PBEsol run on MgAg₂SiTeS₃ (space group Cm, no. 8) finished: mean atomic volume = 23.0 Å³ per atom
r2SCAN run on CsI₂ (space group C2/m, no. 12) finished: mean atomic volume = 58.1 Å³ per atom
SevenNet-0 (machine-learned potential) run on Co₂PdNi (space group P6̄m2, no. 187) finished: mean atomic volume = 12.4 Å³ per atom
PBEsol run on Ag₈Al (space group I4/mmm, no. 139) finished: mean atomic volume = 16.5 Å³ per atom
HSE06+D3 run on Zr₄O₄TeS₃ (space group I4mm, no. 107) finished: mean atomic volume = 16.9 Å³ per atom
SevenNet-l3i5 (machine-learned potential) run on Ba2Ag (space group P-3m1) finished: mean atomic volume = 49.6 Å³ per atom
MACE-MPA-0 (machine-learned potential) run on ZrMoSi (space group Pnma, no. 62) finished: mean atomic volume = 17.0 Å³ per atom
MACE-MPA-0 (machine-learned potential) run on Li4SrBi2 (space group C2/m) finished: mean atomic volume = 24.4 Å³ per atom
PBEsol run on V5Se4 (space group I4/m) finished: mean atomic volume = 15.3 Å³ per atom
r2SCAN+SOC run on LaPdZn₂Si (space group Imm2, no. 44) finished: mean atomic volume = 18.8 Å³ per atom
PBEsol run on MoPt5Cu4 (space group P4/mmm) finished: mean atomic volume = 13.6 Å³ per atom
PBEsol run on W₃PN₂ (space group P6̄2c, no. 190) finished: mean atomic volume = 11.6 Å³ per atom
PET-OMAD-S (machine-learned potential) run on VPt4 (space group I4/m) finished: mean atomic volume = 14.5 Å³ per atom
SevenNet-l3i5 (machine-learned potential) run on NiPt₃Ag₅ (space group Imm2, no. 44) finished: mean atomic volume = 16.5 Å³ per atom
HSE12 run on NdAlGe₂ (space group P3̄m1, no. 164) (remark: doubtful: it relaxed to a cell whose proportions differ from the given one's by over 8%) finished: mean atomic volume = 23.2 Å³ per atom
PET-OMat-S (machine-learned potential) run on VAu₃ (space group P4/nmm, no. 129) finished: mean atomic volume = 17.0 Å³ per atom